Relaxed structures from a DFT study of these cases:
- an O vacancy with added NH near the interface of Al2O3 on As-terminated In0.5Ga0.5As(001)
- an O vacancy near the interface of Al2O3 on As-terminated In0.5Ga0.5As(001)

They can include metastable forms and reference structures, such as a clean host or a free molecule. Learned potentials proposed many of the starting structures, and made any amorphous part.

A periodic cell (Al58As56Ga24H5In24NO80, charge -2), relaxed in r2SCAN:
248
Lattice="11.849 0 0 0 11.7451 0 -0.5169 -0.4714 31.2563" pbc="T T T"
As 0.927 0.728 0.233
As 7.948 2.083 0.243
As 4.124 4.691 0.193
As 8.118 7.725 0.258
As 10.641 4.808 0.386
H 5.23 5.714 0.399
As 0.66 6.48 0.479
As 3.472 9.343 0.641
As 9.608 9.685 0.626
In 5.799 8.7 1.548
In 11.799 2.742 1.566
Ga 2.651 11.455 1.607
Ga 8.528 -0.008 1.72
In 5.723 2.924 1.671
Ga 9.007 5.913 1.85
Ga 2.618 5.693 1.886
In 11.696 8.587 1.873
As 4.121 1.281 2.998
As 10.09 1.353 3.093
As 7.392 4.393 3.1
As 4.194 7.158 3.159
As 7.27 10.154 3.187
As 1.432 4.09 3.282
As 1.399 10.106 3.294
As 10.147 7.256 3.499
Ga 8.7 2.796 4.556
In 5.676 11.639 4.624
Ga 2.864 2.696 4.662
In 5.724 5.692 4.683
Ga 2.823 8.607 4.653
In 11.595 11.592 4.661
In 11.739 5.617 4.762
Ga 8.665 8.724 4.751
As 1.442 1.261 6.1
As 7.348 1.326 6.056
As 4.191 4.163 6.145
As 10.055 4.177 6.119
As 1.482 7.148 6.143
As 7.308 7.195 6.137
As 4.152 10.111 6.104
As 10.058 10.139 6.186
In 5.792 2.729 7.633
In 11.701 2.736 7.59
Ga 2.819 5.661 7.587
Ga 8.711 5.699 7.553
In 11.692 8.613 7.602
In 5.738 8.668 7.627
Ga 2.786 11.54 7.586
Ga 8.692 11.616 7.589
As 4.174 1.237 9.049
As 10.092 1.28 9.044
As 1.439 4.225 9.045
As 7.383 4.247 9.04
As 4.163 7.131 9.037
As 10.08 7.125 9.034
As 1.447 10.082 9.055
As 7.36 10.135 9.058
Ga 2.825 2.742 10.488
Ga 8.755 2.776 10.497
In 5.773 5.696 10.523
In 11.658 5.652 10.549
Ga 2.799 8.577 10.516
Ga 8.722 8.62 10.498
In -0.155 11.552 10.525
In 5.775 11.56 10.588
As 1.433 1.324 11.938
As 4.231 4.16 11.95
As 10.125 10.038 11.948
As 7.39 1.356 11.967
As 10.106 4.145 12.028
As 1.425 7.119 11.97
As 7.339 7.179 11.978
As 4.22 9.983 11.966
Ga 8.803 -0.142 13.34
Ga 2.836 11.536 13.274
Ga 2.809 5.593 13.37
Ga 8.673 5.647 13.394
In -0.154 8.578 13.501
In -0.112 2.713 13.588
In 5.846 2.799 13.56
In 5.778 8.569 13.611
As 4.162 1.21 14.765
As 1.459 10.205 14.773
As 7.443 10.238 14.82
As 4.081 6.999 14.921
As 9.991 7.071 14.854
As 10.123 1.162 14.953
As 1.525 4.232 14.959
As 7.371 4.352 15.067
Ga 2.873 8.775 16.194
In 5.671 -0.221 16.337
Ga 8.79 8.743 16.268
Ga 2.766 2.493 16.378
Ga 8.87 2.824 16.372
In -0.263 5.624 16.371
In -0.071 -0.247 16.566
In 5.632 5.685 16.692
As 0.749 7.875 17.412
As 10.982 3.389 17.465
As 6.615 8.014 17.498
As 7.36 1.361 17.711
H 8.433 0.289 17.751
As 2.126 0.551 17.796
As 4.491 3.497 17.789
As 10.672 9.416 17.845
As 4.651 9.589 17.776
H 1.093 7.619 18.867
Al 2.949 4.03 19.464
H 10.044 5.355 19.493
O 9.607 -0.235 19.777
Al -0.265 3.803 19.79
O 1.348 4.732 19.794
N 6.923 5.943 19.808
Al 6.912 7.836 19.929
Al 1.539 1.083 20.102
Al 7.442 1.788 20.144
O -0.008 1.984 20.089
Al 8.67 5.858 20.17
O 6.894 9.648 20.202
O 4.507 0.395 20.319
Al 10.362 1.108 20.491
O 9.1 2.402 20.507
O 8.805 7.665 20.485
Al 8.306 10.681 20.524
O 3.779 5.212 20.592
Al 4.483 2.023 20.721
O 2.712 2.551 20.689
O 6.089 2.821 20.713
Al 5.615 10.869 20.654
O 7.122 0.214 20.939
Al 5.493 5.8 20.86
Al 2.09 5.895 21.073
O 5.383 7.575 21.13
O 1.162 -0.097 21.323
O 2.576 7.577 21.453
O 11.104 3.886 21.581
O 0.341 6.45 21.646
O 8.748 5.019 21.771
Al 9.812 8.341 21.768
O -0.333 8.96 21.911
Al 9.304 3.371 22.031
Al 4.1 8.36 22.035
O 9.086 9.97 21.957
O 4.692 10.09 22.039
O 10.449 0.818 22.292
Al 1.037 7.895 22.44
Al 0.644 10.446 22.408
O 4.398 2.686 22.502
Al 6.163 3.377 22.456
O 1.934 4.799 22.526
O 6.178 5.17 22.494
Al 0.123 5.023 22.616
O 7.773 2.584 22.668
Al 2.68 3.225 22.657
Al 7.858 5.964 22.975
O 9.242 7.234 23.071
O 1.904 9.44 23.093
Al 9.736 11.035 23.182
Al 11.397 1.926 23.325
O 1.237 2.44 23.3
Al 4.765 11.013 23.594
O 10.072 3.05 23.698
O 5.859 0.77 23.766
O 4.057 7.762 23.755
O 11.381 10.815 23.832
Al 7.431 1.526 24.033
O 8.444 0.07 24.054
O 3.499 0.549 24.13
O 1.199 7.339 24.145
O 6.093 3.162 24.335
O 11.412 5.205 24.327
O 7.046 7.107 24.296
Al 4.6 1.982 24.416
O 8.266 4.909 24.449
O 6.108 10.041 24.388
O 3.199 3.328 24.618
Al 2.556 8.6 24.592
Al 8.77 7.749 24.702
O 9.037 9.456 24.663
Al 5.349 7.217 24.807
Al 9.912 4.352 24.908
O 3.742 10.009 24.879
O -0.06 1.473 25.02
Al 7.695 10.473 24.978
Al 6.629 4.659 25.105
Al 1.522 2.441 25.187
O 5.072 5.512 25.297
Al 0.799 6.077 25.339
Al -0.148 -0.216 25.405
Al 2.989 -0.258 25.68
O 7.875 1.704 25.83
Al 3.567 4.637 25.806
O 2.467 5.942 25.964
O 9.542 6.953 26.018
Al 5.289 9.891 26.003
O 1.322 10.779 25.955
O 0.983 3.746 26.228
O 2.418 1.341 26.292
O 4.906 1.991 26.268
O 5.29 8.131 26.34
O 2.22 8.48 26.356
O 10.311 0.085 26.502
O 9.845 3.496 26.458
Al 9.51 1.709 26.597
O 7.06 10.313 26.62
Al 6.521 2.361 26.761
O 6.775 4.122 26.761
O 0.289 6.714 26.941
O 4.376 11.148 26.904
Al 10.583 7.564 27.257
O 11.126 9.265 27.29
Al 1.115 9.588 27.36
Al 3.483 2.056 27.532
O 3.486 3.877 27.46
Al 2.138 7.016 27.485
Al 1.097 3.684 27.969
Al 10.601 10.847 27.992
Al 5.191 7.651 28.063
Al 9.678 3.741 28.299
Al 6.737 4.873 28.345
O 3.82 6.56 28.277
Al 7.655 10.056 28.27
O 9.357 1.967 28.377
O 6.869 2.05 28.432
O 6.571 6.608 28.432
O 8.359 8.501 28.4
O 0.441 11.15 28.393
O 1.822 2.154 28.625
O 11.342 4.137 28.67
O 1.68 5.31 28.713
O 1.746 8.469 28.687
O 9.024 11.144 28.724
Al 4.727 11.248 28.661
O 8.446 4.941 28.761
O 4.687 9.187 28.805
O 4.424 1.368 28.916
O 10.324 6.791 28.856
Al 3.602 4.914 28.977
O 6.519 11.207 29.04
Al 8.419 6.883 29.089
Al 7.984 0.844 29.201
O 5.409 4.129 29.224
O 2.954 11.06 29.209
Al -0.086 5.766 29.32
Al 1.531 0.483 29.355
Al 3.041 9.295 29.598
Al 5.644 2.385 29.705
H 9.519 9.4 30.451

A periodic cell (Al58As56Ga24H5In24NO80, charge -2), relaxed in r2SCAN:
248
Lattice="11.849 0 0 0 11.7451 0 -0.5169 -0.4714 31.2563" pbc="T T T"
As 3.943 4.667 0.068
As 1.004 0.613 0.299
As 8.207 7.629 0.316
As 8.802 1.69 0.411
As 10.674 4.748 0.435
H 5.241 5.373 0.397
As 0.662 6.436 0.511
As 3.606 9.379 0.632
As 9.752 9.534 0.676
In 6.362 2.553 1.188
In 5.919 8.663 1.542
In 11.716 2.593 1.56
Ga 2.854 11.509 1.637
Ga 2.657 5.666 1.835
Ga 9.085 5.82 1.936
In -0.006 8.546 1.91
Ga 8.88 11.566 1.881
As 4.415 1.353 2.873
As 7.484 4.21 3.027
As 4.281 7.118 3.131
As 1.486 4.017 3.229
As 7.397 10.087 3.242
As 1.565 10.089 3.303
As 10.293 1.252 3.376
As 10.261 7.217 3.532
Ga 3.047 2.693 4.533
Ga 8.814 2.77 4.615
In 5.849 5.6 4.564
In 5.771 11.636 4.575
In 0.007 5.553 4.749
Ga 2.956 8.577 4.651
Ga 8.765 8.668 4.777
In -0.014 11.51 4.815
As 1.663 1.282 6.128
As 7.424 1.294 6.092
As 4.291 4.167 6.116
As 1.574 7.129 6.144
As 7.384 7.123 6.122
As 4.269 10.113 6.121
As 10.144 4.195 6.181
As 10.157 10.093 6.236
In -0.025 2.72 7.542
In 5.867 2.735 7.606
Ga 2.921 5.655 7.558
Ga 8.793 5.719 7.586
In -0.058 8.58 7.61
In 5.847 8.639 7.588
Ga 2.933 11.553 7.616
Ga 8.789 11.607 7.587
As 10.183 1.304 9.041
As 1.529 4.227 9.042
As 4.243 7.147 9.041
As 4.271 1.286 9.113
As 7.427 4.263 9.07
As 10.148 7.165 9.097
As 1.531 10.093 9.071
As 7.443 10.129 9.067
Ga 2.884 2.78 10.509
Ga 8.83 2.804 10.466
In -0.105 5.657 10.51
In 5.815 5.718 10.543
Ga 2.878 8.59 10.502
Ga 8.803 8.685 10.538
In -0.081 11.576 10.505
In 5.886 -0.157 10.571
As 4.278 10.046 11.946
As 1.468 1.371 11.967
As 7.475 1.41 11.987
As 4.22 4.239 12.032
As 10.159 4.196 12.017
As 1.468 7.141 11.973
As 7.403 7.213 11.996
As 10.176 10.161 12.022
Ga 2.877 -0.176 13.249
Ga 8.866 0.002 13.438
Ga 8.764 5.708 13.383
In 5.89 2.85 13.51
Ga 2.778 5.665 13.455
In -0.1 8.623 13.454
In 5.846 8.662 13.546
In -0.115 2.767 13.56
As 4.226 1.246 14.729
As 1.509 10.228 14.75
As 7.515 10.306 14.834
As 4.111 7.132 14.887
As 10.057 7.146 14.86
As 7.447 4.382 15.04
As 10.186 1.352 15.148
As 1.422 4.255 15.085
Ga 2.949 8.874 16.21
In 5.73 -0.17 16.311
Ga 2.737 2.443 16.264
Ga 8.891 8.835 16.271
Ga 8.822 2.958 16.541
In -0.265 5.779 16.494
In 5.834 5.929 16.468
In -0.023 11.485 16.527
As 4.272 3.939 17.486
As 0.855 7.981 17.461
As 6.721 8.142 17.499
As 2.158 0.554 17.722
H 8.404 0.361 17.836
As 7.336 1.429 17.793
As 4.734 9.669 17.795
As 10.745 9.477 17.897
H 5.251 2.951 18.082
As 10.026 4.542 18.253
H 1.188 7.714 18.917
Al 2.98 3.968 19.488
O 9.58 -0.262 19.75
N 6.818 5.912 19.719
O 1.373 4.661 19.775
O -0.044 1.946 19.919
Al -0.192 3.734 19.872
Al 6.888 7.792 19.906
Al 1.532 1.036 19.998
Al 8.566 5.739 19.985
O 6.907 9.584 20.235
Al 7.388 1.759 20.26
O 4.473 0.286 20.373
O 2.764 2.432 20.424
O 8.845 7.522 20.37
Al 10.356 1.055 20.5
O 9.076 2.338 20.53
Al 8.301 10.651 20.527
O 3.764 5.164 20.589
O 5.946 2.735 20.737
Al 5.609 10.783 20.69
Al 5.451 5.786 20.842
Al 4.387 1.864 20.914
O 7.096 0.153 20.961
Al 2.08 5.867 21.052
O 5.354 7.554 21.111
O 1.11 -0.107 21.244
O 2.566 7.546 21.412
O 11.127 3.827 21.607
O 8.738 4.985 21.645
O 0.317 6.418 21.576
Al 9.814 8.261 21.669
O -0.346 8.932 21.826
O 9.093 9.895 21.909
Al 9.265 3.335 22.027
Al 4.077 8.329 22.047
O 4.687 10.041 22.076
O 10.474 0.782 22.278
O 6.158 5.143 22.428
Al 1.022 7.89 22.376
Al 0.592 10.443 22.364
O 4.264 2.703 22.539
Al 6.078 3.363 22.469
O 1.914 4.836 22.542
O 7.701 2.567 22.628
Al 0.094 5.035 22.619
Al 7.839 5.926 22.918
Al 2.67 3.353 22.985
O 9.221 7.205 23.004
O 1.878 9.438 23.033
Al 11.359 1.908 23.332
Al 9.652 10.871 23.264
O 1.199 2.493 23.364
Al 4.722 11.006 23.62
O 5.805 0.793 23.739
O 10.013 3.024 23.686
O 4.017 7.726 23.749
O 11.341 10.745 23.822
O 8.409 0.1 24.047
Al 7.371 1.545 24.064
O 1.151 7.338 24.068
O 3.472 0.555 24.165
O 7.01 7.125 24.188
O 6.045 3.159 24.315
O 11.346 5.21 24.299
O 8.219 4.885 24.409
O 6.076 10.086 24.416
Al 4.581 1.963 24.53
O 8.971 9.504 24.546
Al 8.708 7.775 24.618
Al 2.505 8.598 24.577
O 3.191 3.366 24.719
Al 5.335 7.197 24.79
Al 9.871 4.324 24.909
O 3.694 9.994 24.871
O -0.107 1.41 24.998
Al 7.65 10.527 25.024
Al 6.618 4.593 25.171
Al 1.403 2.405 25.273
O 5.08 5.497 25.328
Al 0.731 6.122 25.296
Al -0.217 -0.27 25.407
Al 2.946 -0.271 25.705
O 7.742 1.65 25.902
Al 3.545 4.69 25.901
O 2.388 5.945 25.91
O 9.439 7.033 25.974
Al 5.256 9.878 26.028
O 1.279 10.783 25.951
O 0.852 3.731 26.236
O 2.38 1.34 26.3
O 4.873 2.045 26.341
O 5.28 8.117 26.303
O 2.141 8.481 26.327
O 9.762 3.469 26.442
O 10.226 0.071 26.474
Al 9.406 1.682 26.629
O 7.032 10.282 26.645
O 6.779 4.066 26.814
O 0.192 6.774 26.836
O 4.359 11.169 26.878
Al 6.467 2.315 26.987
Al 10.501 7.586 27.234
O 11.06 9.288 27.256
Al 1.054 9.601 27.368
O 3.314 3.91 27.505
Al 2.029 7.019 27.476
Al 3.363 2.094 27.583
Al 1.036 3.733 27.978
Al 5.145 7.646 28.034
Al 10.527 10.85 27.995
O 3.745 6.587 28.175
Al 9.613 3.733 28.321
Al 7.594 10.06 28.321
O 9.258 1.974 28.372
Al 6.684 4.882 28.385
O 6.526 6.62 28.429
O 8.309 8.507 28.44
O 0.364 11.17 28.379
O 1.71 2.161 28.618
O 1.544 5.427 28.644
O 6.769 2.104 28.699
O 11.272 4.145 28.678
O 1.687 8.484 28.674
O 4.643 9.195 28.734
O 8.959 11.147 28.701
Al 4.664 11.286 28.657
O 8.399 4.949 28.782
O 10.278 6.799 28.83
O 4.321 1.381 28.895
Al 3.51 5.019 29.029
O 5.271 4.213 29.146
Al 8.378 6.889 29.129
O 2.883 11.048 29.143
O 6.448 11.229 29.06
Al 7.937 0.83 29.341
Al 1.463 0.478 29.376
Al -0.179 5.765 29.388
Al 3.011 9.294 29.575
Al 5.346 2.517 29.849
H 9.588 9.369 30.501

A periodic cell (Al58As56Ga24H5In24NO80), relaxed in r2SCAN:
248
Lattice="11.849 0 0 0 11.7451 0 -0.5169 -0.4714 31.2563" pbc="T T T"
As 0.92 0.732 0.243
As 7.959 2.079 0.237
As 4.153 4.726 0.228
As 8.125 7.747 0.27
As 10.673 4.872 0.42
H 5.262 5.753 0.398
As 0.697 6.535 0.512
As 9.615 9.708 0.637
As 3.478 9.365 0.655
In 11.822 2.778 1.561
In 5.81 8.738 1.557
Ga 2.663 11.486 1.61
Ga 8.543 0.021 1.74
In 5.746 2.957 1.688
Ga 2.644 5.742 1.917
Ga 9.023 5.962 1.875
In 11.709 8.639 1.894
As 4.127 1.324 3.008
As 10.104 1.407 3.103
As 7.411 4.435 3.113
As 4.211 7.214 3.188
As 7.274 10.195 3.204
As 1.44 4.133 3.296
As 1.417 10.155 3.312
As 10.158 7.311 3.521
In 5.683 -0.054 4.634
Ga 8.716 2.852 4.572
Ga 2.875 2.746 4.669
In 5.746 5.743 4.691
Ga 2.836 8.663 4.675
In 11.611 11.651 4.663
In 11.748 5.667 4.772
Ga 8.676 8.783 4.763
As 1.452 1.319 6.118
As 7.35 1.387 6.071
As 10.05 4.253 6.149
As 4.157 10.178 6.134
As 4.196 4.227 6.151
As 1.484 7.208 6.16
As 7.315 7.259 6.154
As 10.066 10.21 6.194
Ga 8.701 -0.057 7.589
In 5.795 2.803 7.631
In 11.708 2.804 7.583
Ga 2.829 5.726 7.587
Ga 8.707 5.785 7.583
In 5.75 8.735 7.637
In 11.697 8.687 7.599
Ga 2.792 11.613 7.61
As 1.444 4.294 9.047
As 4.165 7.203 9.049
As 4.174 1.334 9.077
As 10.092 1.362 9.05
As 7.357 4.331 9.069
As 10.076 7.233 9.065
As 1.441 10.153 9.079
As 7.37 10.214 9.071
In -0.161 -0.106 10.524
Ga 2.812 2.832 10.505
Ga 8.752 2.863 10.48
In 11.665 5.735 10.516
Ga 2.801 8.645 10.513
Ga 8.73 8.74 10.535
In 5.794 -0.088 10.576
In 5.745 5.778 10.558
As 4.216 10.088 11.94
As 1.415 1.417 11.962
As 7.404 1.459 11.982
As 10.101 4.247 12.006
As 4.163 4.275 12.021
As 1.405 7.193 11.975
As 7.348 7.261 11.991
As 10.113 10.195 12.017
Ga 2.824 -0.135 13.25
Ga 8.8 0.036 13.432
Ga 2.726 5.704 13.448
Ga 8.712 5.75 13.384
In 5.835 2.895 13.521
In -0.158 8.669 13.47
In 5.792 8.707 13.549
In -0.164 2.818 13.554
As 4.189 1.271 14.725
As 1.472 10.261 14.751
As 7.465 10.335 14.834
As 4.071 7.159 14.876
As 10.014 7.17 14.862
As 7.415 4.406 15.037
As 10.153 1.372 15.119
As 1.387 4.29 15.071
Ga 2.914 8.896 16.214
In 5.685 -0.147 16.323
Ga 2.705 2.479 16.252
Ga 8.847 8.859 16.268
In -0.056 -0.229 16.529
Ga 8.803 2.964 16.528
In 11.556 5.803 16.491
In 5.795 5.945 16.455
As 4.264 3.945 17.475
As 0.824 8.002 17.453
As 6.691 8.141 17.496
As 2.148 0.576 17.7
H 8.405 0.347 17.789
As 7.339 1.42 17.784
As 4.714 9.673 17.801
As 10.712 9.499 17.884
H 5.262 2.939 18.005
As 10.054 4.504 18.24
H 1.154 7.736 18.909
Al 3.012 3.929 19.499
O 9.598 -0.29 19.741
N 6.846 5.875 19.71
O 1.406 4.626 19.785
O -0.007 1.908 19.931
Al -0.157 3.696 19.868
Al 6.913 7.752 19.898
Al 1.571 1.003 20.001
Al 8.598 5.697 19.957
Al 7.428 1.721 20.249
O 6.936 9.542 20.229
O 4.495 0.245 20.361
O 8.884 7.476 20.351
Al 10.392 1.013 20.492
O 9.12 2.299 20.519
O 2.798 2.4 20.457
Al 8.329 10.608 20.518
O 3.802 5.113 20.608
O 5.982 2.697 20.734
Al 5.635 10.741 20.671
Al 5.487 5.743 20.843
Al 4.429 1.818 20.91
O 7.123 0.114 20.95
Al 2.118 5.814 21.07
O 5.391 7.509 21.12
O 1.167 -0.154 21.237
O 2.602 7.491 21.432
O 11.168 3.788 21.609
O 8.78 4.938 21.613
O 0.357 6.368 21.611
Al 9.864 8.207 21.645
O -0.295 8.884 21.835
O 9.14 9.838 21.886
Al 9.321 3.298 22.01
Al 4.112 8.285 22.047
O 4.723 9.997 22.067
O 10.516 0.725 22.274
O 6.211 5.1 22.435
Al 1.063 7.836 22.402
Al 0.662 10.39 22.351
Al 6.129 3.318 22.461
O 7.752 2.523 22.605
O 4.314 2.631 22.556
O 1.952 4.765 22.553
Al 0.14 4.975 22.637
Al 7.901 5.878 22.883
Al 2.7 3.272 22.969
O 9.267 7.149 22.985
O 1.933 9.385 23.046
Al 9.732 10.811 23.223
Al 11.397 1.842 23.344
O 1.242 2.402 23.385
Al 4.778 10.946 23.609
O 5.871 0.732 23.727
O 10.063 2.975 23.683
O 4.065 7.689 23.757
O 11.413 10.707 23.811
O 8.465 -0.001 24.001
Al 7.462 1.456 23.994
O 1.198 7.295 24.109
O 3.526 0.49 24.163
O 7.07 7.042 24.233
O 6.09 3.125 24.314
O 11.422 5.144 24.332
O 8.288 4.838 24.372
O 6.129 10.005 24.402
Al 4.632 1.907 24.475
O 9.053 9.417 24.542
Al 8.79 7.69 24.618
Al 2.562 8.551 24.584
O 3.221 3.295 24.716
Al 5.381 7.17 24.797
Al 9.921 4.283 24.9
O 3.757 9.941 24.883
O -0.092 1.37 25.04
Al 7.719 10.433 24.98
Al 6.658 4.616 25.091
Al 1.465 2.336 25.292
O 5.097 5.468 25.297
Al 0.783 6.08 25.334
Al -0.158 -0.334 25.401
Al 3.009 -0.332 25.707
O 7.892 1.642 25.791
Al 3.601 4.62 25.878
O 1.336 10.71 25.948
O 2.435 5.867 25.964
O 9.556 6.94 25.959
Al 5.32 9.829 26.019
O 2.441 1.263 26.329
O 4.936 1.938 26.289
O 0.937 3.636 26.299
O 5.328 8.071 26.335
O 2.218 8.407 26.344
O 9.84 3.437 26.446
O 10.287 -0.017 26.484
Al 9.531 1.635 26.58
O 7.113 10.242 26.618
O 6.809 4.072 26.744
Al 6.56 2.307 26.761
O 0.271 6.685 26.925
O 4.412 11.088 26.906
Al 10.557 7.522 27.257
O 11.132 9.217 27.282
Al 1.122 9.523 27.361
O 3.503 3.829 27.495
Al 2.119 6.949 27.501
Al 3.494 2.009 27.572
Al 1.085 3.629 28.029
Al 10.612 10.791 28.002
Al 5.197 7.59 28.063
Al 9.68 3.676 28.29
Al 6.75 4.818 28.345
O 3.824 6.494 28.254
Al 7.686 9.988 28.281
O 9.381 1.896 28.356
O 6.901 1.99 28.424
O 6.581 6.553 28.444
O 8.404 8.432 28.374
O 0.451 11.102 28.389
O 1.848 2.107 28.657
O 11.33 4.073 28.716
O 1.664 5.27 28.73
O 1.758 8.416 28.685
O 9.045 11.083 28.746
Al 4.747 11.192 28.671
O 8.455 4.876 28.767
O 4.693 9.127 28.801
O 4.454 1.31 28.93
O 10.322 6.729 28.852
Al 3.612 4.869 29.01
O 6.541 11.141 29.037
Al 8.428 6.83 29.111
Al 8.005 0.782 29.209
O 5.428 4.068 29.227
O 2.963 11.012 29.193
Al 1.539 0.429 29.367
Al -0.114 5.705 29.38
Al 3.048 9.25 29.598
Al 5.682 2.329 29.706
H 9.534 9.417 30.465

A periodic cell (Al58As56Ga24H5In24NO80, charge -1, net moment 1 μB), relaxed in r2SCAN:
248
Lattice="11.849 0 0 0 11.7451 0 -0.5169 -0.4714 31.2563" pbc="T T T"
As 0.929 0.732 0.237
As 7.948 2.084 0.249
As 4.128 4.695 0.198
As 8.119 7.728 0.263
As 10.646 4.82 0.392
H 5.234 5.719 0.398
As 0.667 6.489 0.487
As 3.477 9.351 0.645
As 9.608 9.689 0.631
In 5.804 8.707 1.549
In 11.804 2.75 1.564
Ga 2.656 11.463 1.607
Ga 8.53 -0.003 1.727
In 5.725 2.932 1.675
Ga 2.623 5.701 1.893
Ga 9.01 5.922 1.855
In 11.698 8.597 1.876
As 4.121 1.29 3.003
As 10.093 1.365 3.096
As 7.394 4.401 3.104
As 4.197 7.169 3.164
As 7.271 10.16 3.193
As 1.433 4.098 3.287
As 1.403 10.115 3.296
As 10.149 7.267 3.503
Ga 8.702 2.807 4.557
In 5.676 11.648 4.624
Ga 2.865 2.705 4.663
In 5.727 5.702 4.682
Ga 2.825 8.617 4.654
In 11.597 11.601 4.658
In 11.739 5.626 4.762
Ga 8.667 8.733 4.752
As 1.443 1.269 6.104
As 7.347 1.335 6.059
As 4.192 4.175 6.147
As 10.05 4.193 6.124
As 1.482 7.158 6.144
As 7.308 7.205 6.141
As 4.151 10.123 6.109
As 10.059 10.152 6.187
In 5.792 2.74 7.628
In 11.7 2.75 7.578
Ga 2.82 5.673 7.583
Ga 8.707 5.715 7.559
In 11.693 8.624 7.595
In 5.738 8.679 7.623
Ga 2.787 11.553 7.588
Ga 8.691 11.627 7.584
As 10.089 1.296 9.038
As 1.439 4.235 9.041
As 7.373 4.26 9.048
As 4.163 7.145 9.038
As 10.078 7.146 9.041
As 4.175 1.253 9.056
As 1.448 10.089 9.058
As 7.359 10.147 9.06
Ga 2.82 2.758 10.481
Ga 8.751 2.786 10.485
In 5.76 5.708 10.526
In 11.662 5.668 10.531
Ga 2.802 8.589 10.514
Ga 8.718 8.64 10.501
In -0.158 11.568 10.504
In 5.777 11.572 10.585
As 1.432 1.33 11.93
As 10.118 10.078 11.95
As 7.391 1.376 11.971
As 4.202 4.185 11.966
As 10.106 4.162 12.013
As 1.418 7.134 11.97
As 7.34 7.186 11.979
As 4.219 9.998 11.971
Ga 2.832 -0.195 13.27
Ga 8.791 -0.117 13.351
Ga 2.792 5.63 13.39
Ga 8.684 5.656 13.381
In -0.119 2.729 13.544
In 5.831 2.816 13.538
In -0.158 8.61 13.471
In 5.782 8.58 13.599
As 4.165 1.222 14.757
As 9.995 7.099 14.829
As 1.463 10.207 14.768
As 7.453 10.244 14.824
As 4.095 7.005 14.93
As 10.168 1.179 14.977
As 1.515 4.2 14.973
As 7.36 4.368 15.051
Ga 2.9 8.791 16.181
In 5.666 -0.224 16.32
Ga 8.761 2.74 16.282
In -0.178 5.719 16.293
Ga 8.801 8.75 16.273
Ga 2.813 2.509 16.383
In -0.061 11.454 16.576
In 5.646 5.701 16.719
As 0.786 7.909 17.423
As 6.628 8.032 17.497
As 7.35 1.332 17.73
As 10.553 3.833 17.669
H 8.424 0.26 17.754
As 2.1 0.598 17.779
As 4.535 3.502 17.782
As 4.661 9.594 17.771
As 10.678 9.405 17.875
H 1.11 7.584 18.868
H 9.874 5.399 19.268
Al 2.996 4.005 19.469
O 9.592 -0.259 19.767
Al -0.151 3.705 19.833
O 1.379 4.691 19.771
N 6.859 5.948 19.775
Al 6.874 7.842 19.934
Al 1.579 1.044 20.108
O 0.003 1.924 20.055
Al 8.598 5.86 20.129
Al 7.449 1.776 20.171
O 6.876 9.648 20.204
O 4.493 0.377 20.314
Al 10.369 1.054 20.514
O 9.121 2.369 20.505
O 8.768 7.651 20.483
Al 8.297 10.668 20.537
O 3.78 5.198 20.602
O 2.724 2.524 20.679
O 6.084 2.802 20.718
Al 5.607 10.863 20.673
Al 4.487 1.993 20.762
O 7.115 0.205 20.95
Al 5.474 5.807 20.877
Al 2.096 5.877 21.072
O 5.371 7.581 21.144
O 1.181 -0.129 21.32
O 2.577 7.56 21.45
O 11.112 3.897 21.537
O 0.347 6.434 21.624
O 8.746 5.015 21.724
Al 9.811 8.318 21.746
O -0.335 8.944 21.913
O 9.087 9.943 21.948
Al 9.313 3.367 22.007
Al 4.085 8.362 22.051
O 4.686 10.089 22.051
O 10.473 0.761 22.3
Al 1.039 7.878 22.437
Al 0.645 10.431 22.418
O 4.397 2.68 22.511
Al 6.167 3.375 22.458
O 1.925 4.777 22.517
O 6.189 5.167 22.487
Al 0.12 5.017 22.611
O 7.781 2.583 22.653
Al 2.681 3.215 22.705
Al 7.875 5.954 22.966
O 9.26 7.218 23.059
O 1.913 9.42 23.089
Al 9.724 10.932 23.245
Al 11.393 1.87 23.347
O 1.229 2.415 23.308
Al 4.766 11.007 23.608
O 10.094 3.039 23.661
O 5.865 0.766 23.761
O 4.058 7.75 23.762
O 11.398 10.789 23.857
O 8.449 0.071 24.05
Al 7.438 1.525 24.026
O 3.506 0.544 24.137
O 1.201 7.317 24.137
O 6.104 3.156 24.329
O 11.409 5.194 24.319
O 7.06 7.107 24.281
Al 4.61 1.973 24.427
O 8.28 4.894 24.432
O 6.111 10.038 24.396
O 3.197 3.325 24.617
Al 2.557 8.584 24.599
O 9.043 9.483 24.6
Al 8.778 7.762 24.68
Al 5.361 7.21 24.806
Al 9.922 4.322 24.895
O 3.743 9.999 24.885
O -0.067 1.456 25.045
Al 7.691 10.488 24.986
Al 6.644 4.65 25.107
Al 1.514 2.431 25.202
O 5.086 5.503 25.29
Al 0.802 6.061 25.341
Al -0.143 -0.236 25.432
Al 2.997 -0.264 25.691
O 7.876 1.695 25.828
Al 3.578 4.635 25.81
O 2.472 5.935 25.962
O 9.536 6.994 26.012
Al 5.293 9.878 26.012
O 1.335 10.774 25.971
O 0.977 3.747 26.226
O 2.425 1.338 26.294
O 4.911 1.994 26.269
O 5.3 8.119 26.339
O 9.849 3.478 26.447
O 2.216 8.468 26.358
O 10.301 0.062 26.508
Al 9.51 1.691 26.603
O 7.077 10.295 26.624
Al 6.528 2.354 26.769
O 6.788 4.114 26.761
O 0.286 6.705 26.933
O 4.39 11.147 26.903
Al 10.587 7.562 27.259
O 11.132 9.262 27.295
Al 1.121 9.58 27.37
Al 3.484 2.056 27.54
O 3.487 3.875 27.46
Al 2.136 7.004 27.49
Al 1.098 3.685 27.971
Al 10.601 10.837 28.009
Al 5.196 7.643 28.065
Al 9.68 3.733 28.294
Al 6.743 4.867 28.348
O 3.824 6.553 28.275
Al 7.659 10.049 28.284
O 6.873 2.045 28.438
O 9.359 1.96 28.377
O 6.577 6.601 28.434
O 8.365 8.497 28.413
O 0.44 11.149 28.399
O 1.824 2.153 28.624
O 11.342 4.131 28.669
O 1.679 5.31 28.712
O 1.751 8.461 28.691
O 9.026 11.14 28.739
Al 4.73 11.245 28.664
O 8.452 4.934 28.76
O 4.691 9.182 28.8
O 4.427 1.365 28.918
O 10.327 6.785 28.855
Al 3.606 4.91 28.981
O 6.52 11.204 29.042
Al 8.424 6.878 29.096
Al 7.986 0.838 29.212
O 5.411 4.124 29.222
O 2.954 11.056 29.202
Al -0.091 5.757 29.333
Al 1.534 0.481 29.358
Al 3.046 9.291 29.599
Al 5.647 2.382 29.711
H 9.519 9.403 30.457
